| compound | symmetry | theory | remark | energy of formation [eV per atom] | experiment |
|---|---|---|---|---|---|
| Ni3Ge | Pmmn | hybrid DFT (HSE06) | doubtful: it includes the strain energy of another functional's geometry | -0.2 | Ni3Ge (Pm-3m): formation enthalpy -117 kJ/mol |
| CaAuInGa | Cmc2_1 | DFT (LDA) | doubtful: it includes the strain energy of another functional's geometry | -0.6 | - |
| alpha-ruthenium(III) iodide | R-3 | TM | doubtful: it includes the strain energy of another functional's geometry | -0.3 | RuI3 (phase not stated): formation enthalpy -65.7 kJ/mol, or -0.17 eV/atom (298 K) |
| Cs4RuO4 | I4/m | r2SCAN+D3(BJ) | not the ground state; doubtful: it includes the strain energy of another functional's geometry | -1.4 | - |
| Ba2H3I | P-3m1 | DFT-PBEsol | - | -1.0 | - |
| PdIrTe3 | Cmc2_1 | DFT (r2SCAN) | doubtful: two programs disagree under PBEsol | -0.3 | - |
| CaMg3Ti4O12 | Pm | DFT (r2SCAN) | - | -3.3 | - |
| La5GdPtMg2 | Amm2 | DFT-PBEsol | - | -0.3 | - |
| Ti5RuFe4 | P4/mmm | MACE-MPA-0 (machine-learned potential) | - | -0.5 | - |
| SrPt2InSb | P2_1/m | OFR2 | doubtful: it includes the strain energy of another functional's geometry | -0.8 | - |
| In3AlAs2Sb2 | R3m | DFT (r2SCAN) | - | -0.3 | - |
| SrMgPt2Sn | I-4m2 | PET-MAD-S 1.6 (machine-learned potential) | - | -0.9 | - |
| Co4NiCu | P3m1 | PET-OMat-S (machine-learned potential) | - | 0.0 | - |
| CuInSnTeSe3 | P1 | DFT (r2SCAN) | - | -0.4 | - |
| BaAg2GaGe | P4/nmm | DFT (r2SCAN) | - | -0.3 | - |
| InSnBr3 | R3c | DFT-PBEsol | - | -0.8 | - |